short-circuited W(110)/HfO₂(100)/W(110) capacitor with a tetragonal (P42/nmc) film, 8 cation planes thick, clamped to the polar phase's lattice, pseudocubic indices, fourfold axis in the plane along the polar phase's long axis, bcc W strained to fit the film, abrupt single-domain model | RPBE on r2SCAN+rVV10 geometries (remark: not checked against measurements) | energy relative to the same capacitor with a polar film: 96 meV per formula unit | part of the energy relative to the polar capacitor that comes from the two interfaces and the field: 0.12 J/m²
Ga2O3 in C2/m, β-gallia-type structure, axes b < c < a, β = 104°, in shear on (100) along [011], other stresses relaxed | r²SCAN | shear modulus (at small strain): 88 GPa
two-atom system of uncharged Rh and Pd in free space, lowest-energy state found, with respect to the isolated atoms | scalar-relativistic Hartree-Fock (remark: not checked against measurements) | interaction energy (0.8 Å apart): 562.6 eV | interaction energy (0.9 Å apart): 332.3 eV | interaction energy (1 Å apart): 202.9 eV | interaction energy (1.1 Å apart): 127.8 eV | interaction energy (1.2 Å apart): 82.82 eV | interaction energy (1.3 Å apart): 53.51 eV
bare Pt(111) vs. a-HfO₂ (6.7 OH/nm²), initial uptake of MoO2Cl2 after the inhibitor acetylacetone (enol) (100 Pa; a full layer wherever it stays), precursor pressure of 10 Pa | transition-state theory on r2SCAN+rVV10 (no better than guessing on published processes) (remark: this method missed its lab check on sticking probabilities; first steps on ideal surfaces, not a film's selectivity; one patch of a glass that a learned potential made; the limits are for a further step that takes 1 s or no time; this approach missed its lab check on selectivity; uptake on HfO2 is rough; uptake on Pt(111) may be too high) | lower limit of log10 of the uptake rate on Pt(111) over that on HfO2 (250 °C): -1.4 | lower limit of log10 of the uptake rate on Pt(111) over that on HfO2 (400 °C): -3.8 | upper limit of log10 of the uptake rate on Pt(111) over that on HfO2 (250 °C): 6.7 | upper limit of log10 of the uptake rate on Pt(111) over that on HfO2 (400 °C): 5.6
amorphous HfO₂ with 6.7 OH/nm², hexafluoroacetylacetone (enol) adsorbed, 1.19 nm² surface unit cell | transition-state theory on ωB97M-V//r2SCAN+rVV10 (remark: not checked against measurements; one patch of a glass that a learned potential made) | Arrhenius activation energy of molecular desorption (250 °C): 1.16 eV | log10 of the rate constant of molecular desorption in s⁻¹ (150 °C): 4.3 | log10 of the rate constant of molecular desorption in s⁻¹ (250 °C): 6.9 | log10 of the rate constant of molecular desorption in s⁻¹ (350 °C): 8.7 | log10 of the rate constant of molecular desorption in s⁻¹ (450 °C): 9.9
amorphous ternary oxide containing indium and gallium in a mole ratio of 1 to 1, In atom (bonded to 6 O; 3.83 Å from the defect) at interstitial H (charge -1; as H on metal; nearest metals In at 1.8 Å, Ga at 2.1 Å, In at 2.3 Å, Ga at 3.3 Å and In at 3.4 Å) | HSE06 on r2SCAN geometries (remark: such values missed their lab check, which had only other elements; a learned potential made the glass; usually not the lowest form at this charge) | quadrupole coupling C_Q of ¹¹⁵In: -274 MHz
ion-pair dissociation of gaseous In(NCO) into In⁺ and NCO⁻ by electron impact | PBE0-D3(BJ)//ωB97X-D3(BJ) (remark: not checked against measurements) | thermochemical threshold energy at 0 K: 6.53 eV
monoclinic InGaZnO₄ in P2/m, nearest-neighbor Ga_{Zn}–N_{O} pair, Ga and Zn ordered in rows, charge +1, spin 1/2, on the O site with 2 Ga and 2 Zn at a mean 2.03 Å, about Cs symmetry, nucleus: O with 2 Ga at 1.91 Å and 1 Zn at 2.02 Å, 2.88 Å from the atom with the most spin | r2SCAN on HSE06 geometries | quadrupole coupling eQVzz/h of ¹⁷O: 4.18 MHz | net spin on the atom (in its Voronoi cell): 0.021 electrons
pristine Cu(111), inhibitor layer of ethanol (bound by EtOH → C2H5O* + ½ H2), 1.48 nm² surface unit cell | RPBE//r2SCAN+rVV10 (remark: r2SCAN+rVV10 missed its lab check on layers' densities and losses) | saturation coverage (until sites run out or further molecules gain over 0.5 eV less than the first): 4.0 molecules per nm²
rearranged hydroxylated hexagonal La₂O₃(0001) surface with OH groups, after substitution of Cl for 10.0 OH per nm², surface unit cell of 1.20 nm² | HSE06//r2SCAN+rVV10 (remark: a rebuilt layer, which a real surface needn't reach) | highest occupied level of the slab's upper half (relative to vacuum): -7.73 eV | lowest unoccupied level of the slab's upper half (relative to vacuum): -2.24 eV
amorphous In-Ga-Zn oxide (In:Ga:Zn = 2:1:1), O atom (bonded to 4 In; 2.84 Å from the defect) at an O vacancy (charge 0; the missing O was bonded to 2 In and 2 Zn; nearest metals Zn at 1.6 Å, In at 1.9 Å, In at 2.2 Å, Zn at 2.4 Å and In at 3.5 Å) | LAK on r2SCAN geometries (remark: such values missed their lab check; a learned potential made the glass) | quadrupole coupling C_Q of ¹⁷O: 1.90 MHz
t-HfO₂ (space group P42/nmc) co-doped with 12.5% Gd and 6.25% Ti on cation sites plus 3.12% compensating V_O per O site, unstressed, disorder represented by a single Hf₂₆Gd₄Ti₂O₆₂ quasirandom cell | HSE (remark: not checked against measurements; the tetragonal cell is distorted, and is tetragonal only on average; nearer to cubic than to tetragonal) | shortest edge of the pseudocubic cell: 5.116 Å | middle edge of the pseudocubic cell: 5.128 Å | longest edge of the pseudocubic cell: 5.145 Å
Σ13 (431)[-111] symmetric tilt grain boundary in bcc V | PBEsol + Landauer transport (remark: the same calculation in r2SCAN missed its lab check) | specific resistance: 0.502 fΩ m² | mean electron reflection probability: 52.0 % | Landauer conductance per area: 1.035 ×10¹⁵ S/m²
Y-doped, O-deficient anatase TiO₂ (2 Y_Ti + 1 V_O in 8 f.u.), lowest in energy of the arrangements tried, relaxed to σij = 0, P1 space group, ideal anatase frame with a ≤ b, one domain, fixed-strain response at 0 K | r2SCAN+rVV10 with PBEsol's Born charges and ε∞ (remark: this method missed its lab check; the anatase cell is probably only metastable; the anatase cell is partly reconstructed) | mean static permittivity: 20.9 | static permittivity along a: 17.0 | static permittivity along b: 23.7 | static permittivity along c: 21.8
gas-phase reaction MoO2Br2 → MoO2Br + Br | a collision-limit estimate on CCSD(T)//PBE0-D3(BJ) (remark: not checked against measurements) | log10 of an upper bound on the high-pressure rate constant in s⁻¹ (200 °C): -20.8 | log10 of an upper bound on the high-pressure rate constant in s⁻¹ (300 °C): -14.1 | log10 of an upper bound on the high-pressure rate constant in s⁻¹ (400 °C): -9.5
the hcp Ru(0001) / about 4 Å of melt-quenched TiO / hcp Ru(0001) junction, the lowest in energy of 3 small samples, listed from the bottom up, close-packed rows parallel | LAK + Landauer transport (remark: the same calculation in r2SCAN missed its lab check on sharp joins of pure metals; a learned potential made the glass) | specific resistance: 6.43 fΩ m² | mean electron reflection probability: 91.6 % | Landauer conductance per area: 0.1425 ×10¹⁵ S/m²
clean (001) surface of C54-TiSi₂, reaction [C4H9O3P]H* + HfCl4 → [C4H9O3P]HfCl3* + HCl at a full inhibitor layer of butylphosphonic acid (bound by BuPO3H2 → PC4H10O3* + H*; 3.8 per nm²), lateral cell area 1.57 nm², under 10 Pa of gas | transition-state theory on rev-vdW-DF2//r2SCAN+rVV10 (remark: not checked against measurements; the slab has a lower form; with estimated vibrations) | Arrhenius activation energy of the reaction from the adsorbed state (250 °C): 0.58 eV | log10 of the rate constant of the reaction from the adsorbed state in s⁻¹ (250 °C): 7.5 | log10 of the reaction probability per collision (250 °C): -0.8
gaseous MgBr(NH2), name: amidobromomagnesium | ωB97M-V without VV10//ωB97X-D3(BJ) (remark: not checked against measurements) | mean static electronic polarizability: 8.22 Å³
monoclinic ZrO₂ in P2₁/c, point defect Ru_{Zr} | r²SCAN | Bader charge of the Ru atom (defect charge +4): 2.37 e | Bader charge of the Ru atom (defect charge +3): 2.31 e | Bader charge of the Ru atom (defect charge +2): 2.24 e | Bader charge of the Ru atom (defect charge +1): 2.16 e | Bader charge of the Ru atom (defect charge 0): 1.89 e | Bader charge of the Ru atom (defect charge -1): 1.57 e
a 2-atom Ru cluster on Pt(111), lowest form found, unreacted with the surface | RPBE (remark: the same calculation in r2SCAN+rVV10 missed its lab check; its magnetic state differs between methods) | binding energy per atom against isolated adatoms (positive if bound): 0.25 eV | energy to detach one atom as an isolated adatom: 0.50 eV | energy per atom relative to the bulk metal: 1.66 eV | binding energy per atom against free atoms (positive if bound): 4.32 eV
clean tungsten (110) surface, ordered monolayer of the carboxylic acid C11H5F17O2 (R-COOH → RCOO* + ½ H2, R = 1H,1H,2H,2H-perfluorodecyl), surface density 2.83 molecules per nm², 1 in each cell | BEEF-vdW on rev-vdW-DF2 geometries (remark: not checked against measurements) | reaction energy per molecule (from the uncoated surface and the gas, negative if favourable): -2.71 eV | work function of the uncoated surface: 5.07 eV
Si, nearest-neighbor Ga_{Si}–Cᵢ pair, charge 0, spin 1/2, about C2v symmetry, nucleus: Si with 4 Si at 2.34 to 2.36 Å, 5.25 Å from the atom with the most spin, mean of 4 alike | PBEsol on HSE06 geometries (remark: the isotropic part lacks core polarization) | isotropic ²⁹Si hyperfine coupling a: -13.8 MHz | axial ²⁹Si hyperfine coupling b (A∥ = a + 2b): -1.39 MHz
gas-phase DEA channel Co(SiCl₃)(CO)₄ + e⁻ → Co(SiCl₃)(CO)₃⁻ + CO | PBE0-D3(BJ)//ωB97X-D3(BJ) (remark: not checked against measurements; the double hybrid and the other functionals disagree) | thermochemical threshold energy at 0 K: -1.37 eV
Hf₀.₅Zr₀.₅O₂ (polar orthorhombic, Pca2_1) co-doped with Al on 6.25% and Ce on 3.12% of cation sites, with charge-compensating vacancies on 1.56% of the O sublattice, stress-free, one Zr₁₅Hf₁₄Al₂CeO₆₃ SQS, monodomain, 1 = long axis, 3 = polarization direction with fluorite as the nonpolar reference | r2SCAN+rVV10 (remark: not checked against measurements) | elastic constant C11: 346 GPa | elastic constant C22: 383 GPa | elastic constant C33: 369 GPa | elastic constant C23: 129 GPa | elastic constant C13: 108 GPa | elastic constant C12: 140 GPa